DFT results

We ran LAK on r2SCAN geometries on an O atom (bonded to 1 In, 1 Ga and 1 Zn; 3.84 Å from the defect) at interstitial H (charge -1; as a hydroxyl; nearest metals Ga at 2.4 Å, Ga at 2.5 Å, Ga at 2.7 Å, In at 2.8 Å and Ga at 2.9 Å) in am-InGaZnO4 (remark: such values missed their lab check; a learned potential made the glass; it may ionize in a larger cell; metals trap two of the electrons, and in HSE06 such forms are almost never as stable as charge +1) and found that its NQCC C_Q for ¹⁷O is 3.76 MHz.